Simulation summary

DFT-PBEsol predicts that Ba$_2$InGa$_7$ in P$\bar{4}$m2 has a density of states within about 0.4 eV of the Fermi energy of 0.285 states/eV per atom. DFT-HSE06 predicts that a neutral Cu vacancy in NiAgCu$_2$ in I4/mmm (32-atom supercell) has a density of states within about 0.4 eV of the Fermi energy of 0.287 states/eV per atom. DFT-r2SCAN predicts that Fe at the Cr position in CrRhNi$_2$ in P4/mmm (site fraction 1/8) (remark: doubtful: the cells may be in different spin or electronic states, so their differences needn't come from the stated change) has a density of states within about 0.4 eV of the Fermi energy of 1.119 states/eV per atom, a spin polarisation near the Fermi level of 27.64 %, a net μ$_{spin}$ per cell of 23.91 μB and a largest local magnetic moment (spin contribution) of 3.304 μB. DFT-PBEsol gives La$_2$Au$_6$Al in P$\bar{3}$m1 a density of states within about 0.4 eV of the Fermi energy of 0.470 states/eV per atom.